Relaxed structures from a DFT study of La on Al's site near the interface of amorphous Al2O3 on amorphous InGa3Zn2O8

They can include metastable forms and reference structures, such as a clean host or a free molecule. Learned potentials proposed many of the starting structures, and made any amorphous part.

A periodic cell (Al52Ga30In10O158Zn20), relaxed in r2SCAN:
270
Lattice="11 0 0 0 11 0 0 0 25.3497" pbc="T T T"
Ga 8.286 3.956 0.248
O 7.84 9.395 0.162
O 0.265 9.916 0.253
In 2.464 3.905 0.486
O 5.494 7.197 0.533
Zn 7.571 0.344 0.668
Zn 3.57 0.666 0.732
Ga 5.489 5.254 0.945
Ga 9.564 9.104 0.893
O 8.959 5.512 1.046
Ga 3.444 7.38 0.965
O 3.642 5.492 1.124
O 5.788 3.229 1.171
O 1.521 7.754 1.155
In 0.017 6.204 1.293
O 8.979 2.851 1.548
O 2.995 2.28 1.689
O 3.32 10.013 1.663
O 0.369 0.956 1.785
Zn 10.909 2.824 1.763
Zn 1.442 9.731 1.886
O 9.001 10.577 2.056
O 6.28 0.364 2.151
O 0.836 4.414 2.28
O 9.869 7.822 2.285
Ga 6.061 2.116 2.579
O 6.025 5.555 2.736
Zn 8.284 6.437 2.665
O 3.966 7.777 2.767
O 7.233 8.035 2.89
Ga 10.281 0.327 3.204
Zn 8.761 3.713 3.24
Ga 5.66 7.313 3.399
Ga 3.899 9.778 3.395
In 7.327 10.024 3.423
Ga 2.877 1.981 3.478
O 0.434 9.815 3.599
O 0.932 6.678 3.736
O 7.34 2.509 3.839
O 4.686 2.553 3.83
Zn 4.819 4.608 3.891
Ga 10.73 8.061 3.919
Ga 1.295 4.764 4.047
O 2.959 0.28 4.074
O 10.076 1.939 4.194
O 8.786 5.322 4.192
Zn 2.766 7.091 4.265
O 5.479 9.604 4.327
O 1.787 2.895 4.597
O 3.115 5.198 4.579
O 8.826 10.714 4.779
O 3.025 8.828 5.02
Ga 8.381 1.563 5.083
Zn 1.71 10.297 5.123
O 5.326 7.109 5.225
Ga 5.549 2.458 5.518
O 5.988 4.26 5.544
O 10.088 8.016 5.599
O 0.55 4.711 5.778
O 6.705 1.06 5.864
Zn 10.802 2.877 5.897
Ga 4.684 8.733 5.953
In 7.923 5.033 6.1
O 8.79 2.931 6.371
In 2.476 3.84 6.516
Zn 4.938 5.732 6.512
Zn 10.865 6.384 6.557
In 9.32 9.635 6.646
O 4.13 2.41 6.704
O 0.794 10.314 6.753
O 4.654 10.35 6.937
O 7.29 9.187 7.211
Ga 6.427 10.801 7.198
O 9.267 5.82 7.409
O 1.413 7.168 7.412
O 1.056 2.514 7.525
O 3.605 5.078 7.692
O 6.486 5.781 7.738
Zn 1.696 0.679 7.773
O 4.429 7.954 7.783
O 9.161 0.349 7.91
Ga 1.056 8.844 7.914
In 8.275 2.231 8.318
Ga 4.601 1.938 8.411
O 6.317 1.183 8.509
Zn 2.95 6.685 8.552
O 10.289 9.017 8.578
Ga 4.075 9.717 8.649
In 6.399 7.764 8.723
O 3.371 0.692 8.882
O 2.312 9.404 9.104
Ga 5.831 4.745 9.197
Zn 9.152 5.198 9.183
Ga 0.541 2.614 9.419
O 9.861 3.279 9.402
O 7.461 3.873 9.505
O 0.594 0.703 9.617
Ga 9.871 10.883 9.631
O 4.681 3.296 9.657
O 5.639 9.65 9.702
O 8.034 7.277 9.924
Ga 9.736 7.926 9.981
O 1.715 3.839 10.131
O 5.442 6.219 10.196
O 10.488 6.29 10.243
Zn 6.636 0.242 10.321
O 8.456 1.002 10.385
Zn 2.337 0.002 10.452
O 2.698 6.792 10.475
Ga 3.321 3.304 10.912
O 9.878 9.515 11.031
In 8.628 2.949 11.242
In 1.172 5.612 11.186
Zn 7.324 6.431 11.536
Ga 4.166 6.614 11.642
O 2.892 1.675 11.663
O 10.98 2.037 11.686
O 3.26 9.854 11.703
O 5.778 1.098 11.893
O 3.576 4.723 12.078
O 10.531 3.369 12.168
O 8.105 4.759 12.179
Zn 4.834 10.519 12.391
O 5.788 7.177 12.473
Ga 1.448 1.423 12.752
Ga 9.77 9.098 12.812
O 8.328 7.979 13.034
Ga 2.28 9.046 12.995
O 0.503 8.294 13.114
O 0.579 5.504 13.226
O 3.224 7.394 13.158
Ga 6.309 1.887 13.426
O 8.178 1.961 13.549
O 1.4 10.809 13.591
O 6.086 3.686 13.738
Ga 6.615 8.265 13.659
Zn 4.234 4.303 13.769
Al 7.785 4.338 13.833
Al 10.994 3.978 13.873
O 6.133 10.071 13.867
O 1.173 2.672 14.006
Al 0.622 6.925 14.24
O 9.567 10.181 14.336
O 9.386 4.102 14.651
Ga 9.149 0.968 14.81
O 3.027 9.254 14.818
O 7.378 5.741 14.862
Al 3.59 7.533 15.005
O 5.413 1.456 15.099
O 4.129 5.742 15.146
O 5.694 7.679 15.236
O 10.213 7.255 15.253
Al 1.852 10.462 15.319
O 1.925 6.74 15.377
Al 6.144 10.882 15.449
O 3.201 3.448 15.466
Al 9.852 9.006 15.7
Al 1.389 2.53 15.785
O 0.696 4.258 15.797
Al 5.787 5.869 15.751
Al 8.691 6.521 15.803
O 10.384 1.914 15.9
Al 2.437 5.088 15.853
O 7.807 0.316 16.009
O 2.213 1.011 16.009
O 8.242 8.29 16.139
O 0.435 9.696 16.145
Al 4.69 2.749 16.182
Al 9.725 3.586 16.413
O 5.739 4.168 16.552
O 5.527 9.795 16.66
Al 6.577 8.291 16.789
O 8.031 2.843 16.99
O 8.916 5.189 16.985
O 3.868 7.678 17.059
O 6.663 6.434 17.261
Al 7.268 4.388 17.424
O 2.709 10.198 17.47
Al 7.879 1.192 17.576
O 2.515 5.221 17.609
Al 4.145 9.304 17.637
O 4.274 1.938 17.663
O 1.498 2.589 17.755
Al 2.613 1.042 17.89
Al 0.968 9.607 17.865
Al 2.721 6.886 18.143
O 10.299 3.497 18.213
O 1.359 7.954 18.304
O 6.479 0.578 18.421
Al 1.148 4.326 18.404
O 10.214 9.128 18.41
O 9.344 0.851 18.499
O 6.843 8.568 18.533
O 0.87 0.257 18.601
Al 10.896 1.829 18.555
O 0.107 5.756 18.613
Al 9.457 5.069 18.995
Al 7.237 6.848 18.99
O 7.505 4.735 19.135
Al 10.71 7.459 19.065
Al 5.091 1.523 19.241
O 8.967 6.851 19.161
O 4.565 9.335 19.404
Al 9.476 10.339 19.456
O 3.323 0.898 19.64
Al 6.383 9.998 19.599
O 3.451 6.764 19.745
O 1.878 4.266 20.1
O 5.947 6.401 20.112
O 5.988 2.808 20.181
O 0.471 1.958 20.258
O 7.99 10.28 20.313
Al 1.009 0.215 20.507
Al 6.149 4.625 20.543
O 5.543 0.364 20.637
Al 4.861 7.77 20.567
O 2.067 9.76 20.575
O 9.841 4.699 20.699
Al 3.76 10.466 20.73
Al 2.963 5.485 20.846
O 0.166 7.474 20.774
O 10.456 10.433 20.867
O 6.246 8.794 21.21
Al 1.331 3.04 21.284
O 4.383 4.55 21.349
Al 6.605 1.67 21.569
Al 0.095 5.806 21.617
Al 1.708 8.194 21.553
O 3.637 8.334 21.797
O 8.284 2.369 21.949
Al 7.61 9.649 21.933
O 7.206 4.883 22.018
O 1.871 6.301 21.957
Al 8.872 4.228 22.114
O 1.045 0.487 22.298
O 2.721 2.47 22.261
O 0.495 4.035 22.434
O 3.88 10.942 22.526
Al 4.165 3.396 22.678
O 9.097 9.091 22.733
Al 10.64 10.263 22.654
O 6.987 0.142 22.755
O 9.778 5.979 22.83
O 5.639 2.452 22.855
O 0.842 8.897 23.037
Al 2.502 0.875 23.099
O 5.038 6.466 23.13
Al 6.578 5.809 23.401
Al 4.228 7.95 23.418
Al 5.363 10.855 23.534
Al 8.725 1.77 23.573
Al 9.276 7.488 23.553
O 10.005 0.572 23.924
O 9.296 3.602 23.901
O 7.574 7.17 23.953
O 5.46 9.151 24
Al 0.066 3.992 24.111
O 4.057 3.525 24.431
O 2.92 8.037 24.569
O 2.127 0.58 24.744
Al 5.7 2.599 24.768
O 6.657 4.653 24.786
Al 1.099 8.417 24.775
O 5.111 0.88 24.924
O 7.519 1.961 24.855
O 0.934 5.208 25
O 10.316 7.727 24.961
Al 6.612 8.247 25.027
O 0.546 2.621 25.107
Al 0.433 0.773 25.29

A periodic cell (Al103Ga60In20LaO316Zn40, charge +2), relaxed in HSE06:
540
Lattice="11 11 0 -11 11 0 0 0 25.3497" pbc="T T T"
Ga -2.637 3.878 0.199
O -3.139 9.357 0.222
O 7.859 9.373 0.225
Ga -2.644 14.948 0.207
O 0.274 9.898 0.267
O 0.282 20.904 0.281
In 2.533 3.879 0.41
In 2.511 14.923 0.418
O 5.587 7.203 0.648
O -5.401 7.198 0.703
Zn -3.471 11.297 0.668
Zn 7.521 11.309 0.674
Zn -7.409 11.661 0.679
Zn 3.574 11.714 0.671
Ga 3.451 7.334 0.949
Ga -1.411 9.076 0.902
Ga -5.462 16.242 0.916
Ga 5.541 16.248 0.946
Ga -1.416 20.099 0.922
Ga 3.46 18.347 0.995
O -2.025 5.435 1.112
O 3.685 5.464 1.103
O -2.055 16.505 1.123
O 3.686 16.474 1.142
In -0.004 6.172 1.217
O 1.525 7.71 1.158
O -5.21 14.188 1.176
O 5.787 14.193 1.197
In -0.025 17.205 1.222
O 1.519 18.722 1.188
O -1.986 2.812 1.575
O -2.04 13.874 1.588
Zn -0.04 2.863 1.66
O -7.7 10.09 1.744
O 3.29 10.137 1.725
O 0.341 12 1.727
O -8.022 13.286 1.685
O 2.962 13.327 1.674
Zn -0.093 13.883 1.655
O 0.377 0.979 1.753
Zn -9.553 9.695 1.895
Zn 1.454 9.692 1.858
O -2.006 10.535 2.115
O 9.006 10.549 2.141
O -4.713 11.344 2.177
O 6.3 11.364 2.193
O 0.771 4.465 2.337
O -1.105 7.781 2.3
O 0.731 15.491 2.318
O -1.119 18.817 2.329
Ga -4.938 13.091 2.582
Ga 6.065 13.108 2.603
Zn -2.686 6.415 2.682
O 3.946 7.833 2.714
O -4.999 16.523 2.742
Zn -2.684 17.443 2.737
O -4.975 5.514 2.774
O -7.029 7.799 2.782
O -3.718 7.984 3.079
O 7.246 8.018 3.051
Ga -0.699 11.37 3.114
Ga 10.319 11.375 3.149
Zn -2.285 3.7 3.203
Zn -2.356 14.725 3.24
Ga 5.622 7.294 3.276
Ga -5.345 7.279 3.367
Ga -7.109 9.84 3.447
Ga 3.871 9.9 3.425
In -3.681 9.994 3.421
In 7.312 10.013 3.449
Ga -8.149 12.987 3.47
Ga 2.834 13.037 3.452
O 0.39 9.827 3.563
O 0.413 20.846 3.626
O -6.324 13.539 3.832
O 4.671 13.559 3.837
O 0.978 6.715 3.881
Ga -0.258 8.063 3.924
O -3.706 13.451 3.91
O 7.321 13.481 3.909
Zn -6.207 15.564 3.852
Zn 4.774 15.603 3.878
O 0.948 17.75 3.884
Ga 1.248 15.842 4.044
Ga -0.283 19.097 3.962
Ga 1.296 4.804 4.068
O 2.897 11.374 4.129
O -2.229 5.261 4.229
Zn 2.835 7.131 4.239
O -8.069 11.322 4.152
O -0.935 1.829 4.32
O -0.966 12.813 4.268
O -2.294 16.276 4.277
Zn 2.802 18.122 4.277
O -5.527 9.664 4.353
O 5.437 9.771 4.367
O 1.791 2.93 4.603
O 3.133 5.201 4.631
O 1.743 13.963 4.561
O 3.095 16.21 4.601
O -2.357 10.659 4.911
O 8.654 10.678 4.925
O -7.969 8.863 5.043
O 2.962 8.915 4.983
O 5.146 7.225 5.098
Zn -9.321 10.28 5.145
Zn 1.613 10.342 5.069
O -5.718 7.125 5.219
Ga -2.657 12.52 5.165
Ga 8.348 12.532 5.154
Ga -5.463 13.462 5.515
Ga 5.513 13.477 5.519
O -0.89 8.019 5.623
O -5.038 15.264 5.577
O 5.949 15.278 5.58
O -0.927 19.056 5.654
O 0.564 4.701 5.816
Zn -0.271 13.929 5.811
O 0.515 15.739 5.785
Zn -0.228 2.901 5.91
Ga -6.296 8.767 5.94
Ga 4.618 8.857 5.905
O -4.318 12.136 6.048
In -3.137 4.981 6.074
O 6.691 12.182 6.064
In -3.128 16.006 6.189
Zn 4.877 5.828 6.335
O -2.238 2.91 6.465
In 2.482 3.858 6.519
O -2.219 13.877 6.45
In 2.431 14.893 6.458
Zn 4.875 16.778 6.53
Zn -0.198 6.34 6.553
In -1.824 9.579 6.643
Zn -0.185 17.385 6.615
In 9.202 9.613 6.694
O 0.618 10.313 6.669
O -6.897 13.444 6.699
O 4.078 13.49 6.685
O -10.238 10.276 6.789
O 4.56 10.465 6.929
O -6.332 10.352 6.957
O -3.81 9.124 7.275
O 7.194 9.241 7.267
Ga -4.572 10.796 7.308
Ga 6.319 10.839 7.302
O -1.818 5.754 7.388
O 0.98 13.507 7.419
O -1.762 16.764 7.46
O 1.015 2.571 7.579
O 1.315 7.067 7.584
O -4.623 17.044 7.577
O 1.297 18.126 7.636
O 3.673 5.121 7.68
O 4.303 8.092 7.712
Zn 1.53 11.645 7.712
O 3.511 16.114 7.682
O -4.604 5.752 7.812
O -6.66 7.964 7.772
Ga 0.899 8.794 7.763
Zn -9.459 11.712 7.764
O -2.114 11.285 7.995
O 9.064 11.343 7.974
Ga 0.963 19.838 7.979
Ga -6.483 12.899 8.393
Ga 4.468 12.971 8.38
In 8.124 13.178 8.357
In -2.874 13.26 8.437
Zn 3.041 6.792 8.532
O -0.846 8.933 8.46
Ga -7.001 9.723 8.618
Ga 3.905 9.816 8.61
O -4.797 12.148 8.628
O 6.163 12.225 8.606
O -0.822 20.025 8.611
In 6.274 7.839 8.736
Zn 2.91 17.678 8.701
In -4.768 7.746 8.782
O -7.74 11.65 8.773
O 3.189 11.785 8.831
O 2.094 9.558 8.88
Ga -5.432 15.859 8.887
O -3.778 15.026 9.019
Zn -2.057 5.138 9.151
O -8.744 9.346 9.164
Ga 0.417 13.784 9.186
Ga 5.664 15.754 9.222
Zn -2.121 16.198 9.244
Ga 0.457 2.625 9.474
O -1.267 3.215 9.526
O -6.417 14.33 9.539
O -1.287 14.276 9.52
O 0.456 0.711 9.592
O -3.688 3.861 9.589
O 5.507 9.705 9.569
O 0.306 11.895 9.633
O -5.45 9.633 9.696
Ga 9.741 10.88 9.692
Ga -1.34 10.95 9.682
O 4.544 14.294 9.662
Ga -1.464 7.919 9.847
O 5.029 6.32 9.901
O -3.129 7.173 9.923
O 1.651 14.963 9.876
O 1.66 3.944 10.046
O -6.071 6.248 10.009
O -3.123 18.298 9.955
Ga -1.426 18.956 10.01
O -0.727 6.286 10.186
Zn 1.987 11.121 10.309
O -0.761 17.303 10.338
Zn -8.724 11.028 10.393
Zn -4.536 11.273 10.436
O 8.178 11.911 10.393
Zn 6.283 11.213 10.498
O -2.667 12.061 10.473
O 2.548 7.14 10.602
Ga 3.295 3.402 10.825
Ga 3.112 14.332 10.842
O 2.349 17.89 10.84
In 1.086 5.752 10.872
O -1.27 9.481 10.917
O -1.188 20.534 11.067
In -2.549 2.783 11.268
O 3.081 9.931 11.302
In 0.811 16.404 11.256
O -8.067 12.711 11.401
O 2.467 12.749 11.548
O 0.36 2.258 11.691
Zn -3.267 6.365 11.725
Ga 4.402 6.527 11.654
O -7.874 9.858 11.687
In -1.817 13.644 11.652
Ga 4.24 17.391 11.749
Zn -3.244 17.383 11.767
O 3.668 4.769 11.996
Ga 2.298 8.483 11.969
O -5.401 11.921 12.024
O 5.368 12.042 12.032
O -0.009 14.562 12.076
O -2.801 15.524 12.12
O 3.536 15.629 12.081
Ga 2.21 19.343 12.074
O -0.895 1.857 12.273
O -2.65 4.56 12.325
O -5.035 6.871 12.396
O 6.027 7.09 12.36
Zn -6.303 10.291 12.611
Zn 3.693 11.245 12.561
Ga -1.198 9.11 12.74
Ga -9.235 12.374 12.75
O -0.695 12.045 12.795
Ga 1.08 12.495 12.823
O 0.738 5.71 12.877
O -2.596 7.875 12.908
O 0.622 8.377 12.873
Ga -1.149 20.132 12.897
O 3.508 7.57 13.019
O -2.554 18.937 12.993
O 0.568 19.265 13.017
O 3.494 18.496 13.127
O 0.686 16.622 13.348
Ga -4.763 12.917 13.369
O -9.655 10.855 13.521
O 1.983 11.012 13.544
Ga 6.16 12.767 13.482
La -0.136 3.758 13.597
Ga -4.331 8.046 13.641
Ga 6.694 8.339 13.578
O -2.925 13.135 13.576
O 8.006 13.056 13.648
O 5.951 14.608 13.606
O -4.981 14.7 13.673
Zn 4.151 4.213 13.76
O -4.757 9.888 13.776
Al 0.133 15.04 13.849
Zn 4.091 15.146 13.832
Al -3.151 15.155 13.813
Al -3.385 4.198 13.923
O 6.49 10.138 13.883
O 1.83 2.683 13.955
Al 0.741 7.003 14.05
O 1.347 13.765 14.059
O -1.378 9.988 14.331
Al 0.638 18.036 14.328
O 9.634 10.15 14.437
Ga -1.57 11.959 14.54
O -1.482 15.039 14.588
O -3.758 5.749 14.769
Al 3.737 7.54 14.848
Ga 9.133 11.93 14.755
O -3.509 16.668 14.774
O -1.868 4.361 14.936
O 4.222 5.752 15.027
Al -7.348 7.515 14.952
O -0.696 7.143 15.063
O 5.769 7.669 15.126
O -7.678 9.369 15.093
Al -9.112 10.479 15.117
O -5.463 12.372 15.066
O 4.119 16.704 15.084
O 2.06 6.791 15.152
O -5.308 7.64 15.205
O 3.35 9.304 15.172
Al 1.976 10.444 15.208
O 5.429 12.389 15.18
Al -4.59 10.827 15.305
O -0.743 18.335 15.338
O 2.004 17.818 15.352
Al 6.327 10.857 15.453
O -0.7 2.089 15.599
O 3.444 3.492 15.592
Al -2.198 6.249 15.622
O 3.253 14.428 15.554
Al -5.105 16.842 15.643
Al -1.062 8.852 15.694
Al 1.812 2.615 15.78
O 0.984 4.257 15.805
Al -5.258 5.844 15.78
O -2.975 11.345 15.838
Al 1.45 13.496 15.841
Al -2.296 17.551 15.795
Al 2.575 5.191 15.857
O -0.485 12.9 15.851
O 0.781 15.276 15.884
Al 2.463 16.126 15.891
O 0.578 9.598 16.037
O -8.691 11.943 16.01
Al -1.081 20.041 15.989
O -2.673 8.062 16.063
O 8.248 8.304 16.131
O 7.914 11.368 16.074
O 2.249 11.938 16.08
O 0.624 20.676 16.084
Al -6.083 13.712 16.179
Al 4.719 13.702 16.261
Al -1.154 14.579 16.37
Al -1.4 3.526 16.522
O -5.241 9.791 16.54
O 5.776 15.129 16.521
O -5.106 15.166 16.484
O 5.662 9.796 16.631
Al -6.931 9.388 16.734
Al -4.326 8.204 16.778
Al 6.594 8.262 16.81
Al 4.012 9.322 16.848
O -2.857 13.85 16.94
O -1.978 16.189 16.925
O 4.031 7.6 17.018
O -7.04 7.664 16.972
O -2.105 5.206 17.116
O 7.997 13.863 17.144
O -4.232 17.424 17.17
O -4.41 6.375 17.308
Al -2.965 12.178 17.436
Al -3.602 15.404 17.375
Al -3.772 4.451 17.511
O 2.601 5.324 17.606
O -6.586 12.922 17.634
O 2.602 16.293 17.629
O 1.639 2.57 17.746
O -8.079 10.208 17.664
O 2.805 10.171 17.656
Al 7.922 12.197 17.656
O 4.308 12.912 17.733
Al 1.054 9.595 17.814
O 1.571 13.573 17.787
Al 1.17 20.635 17.797
Al -8.236 12.026 17.914
Al 2.667 11.994 17.962
O -0.768 20.14 18.134
O -0.603 3.451 18.168
Al 2.875 6.97 18.18
O -0.637 14.485 18.204
Al 2.861 17.973 18.163
Al 1.227 4.357 18.311
O 1.425 7.932 18.25
O -0.723 9.103 18.306
O -4.382 11.609 18.323
O 1.426 18.974 18.259
Al 1.243 15.331 18.386
O 6.898 8.534 18.542
O -4.046 8.562 18.487
O 6.52 11.573 18.456
O -1.585 11.817 18.473
O 9.455 11.847 18.465
Al 0.031 1.819 18.567
O 0.128 5.734 18.578
O -10.034 11.23 18.595
O 0.915 11.232 18.604
Al -0.043 12.821 18.567
O 0.19 16.74 18.616
Al -1.517 5.1 19.014
Al -3.71 6.863 19.027
Al -0.217 7.442 19.029
Al -1.463 16.07 18.97
Al -3.68 17.833 18.962
Al -0.196 18.451 18.984
O -3.42 15.795 19.086
O -1.937 17.871 19.086
O -3.486 4.785 19.21
O -1.976 6.872 19.224
Al -5.773 12.557 19.202
Al 5.128 12.502 19.296
Al -4.546 10.073 19.412
Al -1.478 10.283 19.404
Al 9.553 10.291 19.359
O -6.207 9.361 19.637
O 4.685 9.353 19.58
Al 6.407 9.984 19.584
O 3.382 11.891 19.726
O -7.52 11.958 19.653
O 3.53 6.786 19.783
O 3.509 17.807 19.771
O 1.936 4.276 20.055
O 6.026 6.436 20.112
O -4.947 13.907 20.123
O 1.96 15.25 20.088
O -5.003 6.46 20.167
O 8.074 10.212 20.247
O 5.975 13.884 20.175
O 0.572 1.914 20.261
O -2.976 10.117 20.259
O 0.527 12.928 20.268
Al -9.918 11.163 20.493
Al 1.044 11.177 20.5
Al -4.79 15.692 20.534
Al 4.944 7.835 20.57
O 2.095 9.718 20.607
O -8.807 9.759 20.597
O -5.223 11.469 20.616
Al 6.173 15.696 20.584
O -1.129 4.662 20.701
O 0.256 7.445 20.733
Al -6.043 7.857 20.655
Al 3.778 10.402 20.72
Al -7.131 10.495 20.665
O 5.71 11.434 20.718
O -1.148 15.715 20.687
O 0.245 18.513 20.698
Al 3.016 5.49 20.833
O -0.521 10.398 20.836
Al 3.006 16.511 20.834
O -0.459 21.34 20.783
Al 1.413 3.048 21.242
Al 1.379 14.041 21.266
O 4.439 4.577 21.377
O 6.348 8.761 21.35
O 4.422 15.611 21.419
Al -4.343 12.809 21.477
Al 6.626 12.794 21.51
Al 0.114 16.836 21.549
Al 1.796 19.162 21.541
Al 0.144 5.785 21.583
Al 1.777 8.144 21.552
O -4.695 8.637 21.604
O 3.681 8.269 21.847
O -7.347 8.2 21.894
Al -3.312 9.58 21.91
Al 7.72 9.648 21.892
O 1.865 17.266 21.932
O 1.913 6.261 21.961
O -2.67 13.35 21.966
O 8.305 13.358 21.952
O -3.739 15.876 22.025
Al -2.086 4.202 22.141
O -3.759 4.875 22.064
Al -2.059 15.205 22.143
O -8.223 13.439 22.244
O -9.909 11.42 22.284
O 1.078 11.429 22.295
O 2.75 13.465 22.278
O 0.556 4.008 22.404
O 0.483 15.003 22.397
O -7.002 10.935 22.474
O 3.944 10.92 22.518
Al -0.304 10.196 22.619
Al -0.287 21.2 22.602
O -1.828 9.049 22.732
Al -6.783 14.376 22.654
Al 4.196 14.394 22.682
O -1.822 20.083 22.72
O -1.144 5.987 22.805
O -3.816 11.116 22.846
O -5.295 13.446 22.838
O -1.141 17.045 22.784
O 7.192 11.146 22.857
O 5.679 13.446 22.87
O 0.886 8.839 23.044
Al -8.43 11.82 23.046
O 0.894 19.845 23.045
Al 2.542 11.844 23.063
O 5.096 6.448 23.321
O -5.93 6.408 23.441
Al 4.282 7.949 23.448
Al -4.351 16.79 23.418
Al -4.363 5.781 23.461
Al -1.676 7.46 23.544
Al -6.718 7.926 23.489
Al -5.543 10.812 23.509
Al 5.444 10.853 23.497
Al -2.48 12.379 23.46
Al 8.553 12.439 23.471
Al -1.668 18.496 23.542
O -1.668 3.673 23.91
O -0.993 11.484 23.892
O 10.026 11.5 23.88
O -1.693 14.769 23.933
O -3.35 7.119 24.034
O 5.5 9.162 24.046
O -3.354 18.148 23.988
Al 0.093 3.954 24.063
O -5.544 9.158 24.139
Al 0.072 14.986 24.068
O -6.89 14.484 24.411
O 4.095 14.494 24.439
O -8.039 8.04 24.647
O 2.968 8.047 24.611
O -8.84 11.545 24.698
O 2.134 11.575 24.713
O -4.3 4.596 24.836
Al 1.127 8.397 24.773
Al -5.243 13.58 24.756
Al 5.746 13.599 24.777
O -4.311 15.622 24.812
Al 1.135 19.405 24.786
O -5.834 11.857 24.897
O 5.176 11.861 24.918
O -3.43 12.917 24.859
O 7.571 12.939 24.872
O 0.974 5.136 25.007
O -0.655 7.697 24.98
Al 6.65 8.218 25.024
O 0.963 16.17 25.001
O -0.663 18.725 24.99
O 0.585 2.589 25.071
Al -4.357 8.2 25.051
O 0.541 13.613 25.069
Al 0.453 0.75 25.227
Al 0.426 11.769 25.223
